DFT results

Q: What does LDA give for a neutral Se vacancy in alpha-SnSe (32-atom cell, Se-rich growth conditions) (remark: doubtful: it includes the strain energy of another functional's geometry)?
A: The defect formation enthalpy ΔHf is 2.39 eV.

Q: What does SevenNet-0 (machine-learned potential) give for a neutral Si vacancy (site 1 of 3) in Lu2Si4TaNbO16 (P-4m2) (pure-element reservoirs, 24-atom supercell)?
A: The defect formation enthalpy ΔHf is 10.02 eV.

Q: What does PET-MAD-S 1.6 (machine-learned potential) give for neutral antisite Ti on the Ir sublattice in TiIrO4 (Cmmm) (pure-element reservoirs, 24-atom supercell)?
A: The defect formation enthalpy ΔHf is -7.26 eV.

Q: What does PET-OMat-S (machine-learned potential) give for a neutral Y vacancy in a sheet of YCI (24-atom cell, from the pure elements)?
A: The defect formation enthalpy ΔHf is 4.05 eV.

Q: What does MACE-MPA-0 (machine-learned potential) give for a neutral Se vacancy in ZrSeTe (P3m1) (27-atom cell, from the pure elements) (remark: doubtful: it includes the strain energy of another functional's geometry)?
A: The defect formation enthalpy ΔHf is 2.52 eV.

Task: estimate the rVV10 result for a neutral O vacancy (3-fold site) in monoclinic HfO2 (P2_1/c) (24-atom cell, Hf-rich growth conditions) (remark: doubtful: it includes the strain energy of another functional's geometry).
Answer: defect formation enthalpy ΔHf 1.14 eV

Task: estimate the PBE result for a neutral Ge vacancy (site 1 of 4) in W5Ge4Si6 (P1) (pure-element reservoirs, 30-atom supercell) (remark: doubtful: it includes the strain energy of another functional's geometry).
Answer: defect formation enthalpy ΔHf 0.93 eV

Q: What does r²SCAN+rVV10 give for neutral antisite Te on the Se sublattice (site 4 of 4) in In2TeSe (P1) (pure-element reservoirs, 32-atom supercell) (remark: doubtful: it relaxed to a cell whose proportions differ from the given one's by over 8%)?
A: The defect formation enthalpy ΔHf is 0.44 eV.

Q: What does SevenNet-l3i5 (machine-learned potential) give for a neutral Ga-on-Al antisite (site 1 of 2) in In3GaAl2N6 (P3m1) (36-atom cell, from the pure elements)?
A: The defect formation enthalpy ΔHf is 1.57 eV.

Task: estimate the PBE+D3(BJ) result for neutral antisite Hf on the Ti sublattice in Hf2TiS6 (P-3m1) (pure-element reservoirs, 36-atom supercell).
Answer: defect formation enthalpy ΔHf -1.01 eV

Q: What does PBEsol give for neutral antisite Pt on the Ga sublattice (4-fold site) in PtZnGa2Al2 (R3m) (pure-element reservoirs, 24-atom supercell)?
A: The defect formation enthalpy ΔHf is -0.58 eV.

Q: What does PBEsol give for neutral antisite As on the In sublattice in In4As3P (P-43m) (pure-element reservoirs, 32-atom supercell) (remark: doubtful: it includes the strain energy of another functional's geometry)?
A: The defect formation enthalpy ΔHf is 1.63 eV.

Task: estimate the PBE+D3(BJ) result for neutral antisite Se on the Sn sublattice in HfSnSSe3 (P3m1) (pure-element reservoirs, 24-atom supercell).
Answer: defect formation enthalpy ΔHf 1.78 eV

Task: estimate the PBEsol result for a neutral Zr vacancy (site 2 of 4) in Zr6CN5 (P2/m) (24-atom cell, from the pure elements).
Answer: defect formation enthalpy ΔHf 4.35 eV

Task: estimate the PET-MAD-S 1.6 (machine-learned potential) result for neutral antisite Cu on the Sb sublattice (4-fold site) in LaCuSb2 (P4/nmm) (pure-element reservoirs, 32-atom supercell).
Answer: defect formation enthalpy ΔHf 1.96 eV

Q: What does PBEsol give for a neutral H interstitial in ZnGeN2 (P3m1) (pure-element reservoirs, 36-atom supercell)?
A: The defect formation enthalpy ΔHf is 0.49 eV.